Task: estimate the PBEsol+DMFT result for Al2Rh3Fe (P4/mmm) (-3% uniaxial deformation along [100]).
Answer: largest lasting moment of a d shell in the paramagnet 2.932 μB and largest instantaneous moment of a d shell 3.066 μB

Task: estimate the PBEsol+DMFT result for MoW2S5Te (Cm).
Answer: largest lasting moment of a d shell in the paramagnet 0.090 μB and largest instantaneous moment of a d shell 1.730 μB